{"formula": "Al3Ga3As5Sb", "sg": "Cm, #8", "case": "+2% biaxial strain parallel to (001), zero out-of-plane strain", "xc": "HSE06@PBE", "calculated bandgap energy [eV]": 1.07}